Q: What does r²SCAN+rVV10 give for initially bare Si0.5Ge0.5(100), with buckled dimers (p(2×2)), after adsorbing 6.5 HF per nm² (1.23 nm² cell) (remark: a rebuilt layer, which a real surface needn't reach; one random arrangement of the alloy)?
A: The mean F-Si bond length (added F bonded to 1 Si) is 1.584 Å.